Calculated properties

GaN (P63mc) with Sb on 6.25% of the N sites (2.7×10²¹ cm⁻³), periodic array of neutral dopants, at the undoped r2SCAN lattice, no spin-orbit coupling by LAK on r²SCAN geometries (remark: not checked against measurements; the valence band edge is ill-defined) → computed average energy of the next-to-lowest dopant band within the band gap, referenced to the valence-band maximum 0.92 eV, computed bottom of impurity band 2 in the band gap, counted from lowest, above the valence-band edge 0.63 eV, computed top of the next-to-lowest impurity band within the gap, referenced to the VBM 2.19 eV, occupancy of the second-lowest band of impurity states in the forbidden gap 100 %, on-site Sb contribution to the second-lowest impurity band in the forbidden gap 40 %, share on Sb's neighbours of the second-lowest impurity band in the gap 20 %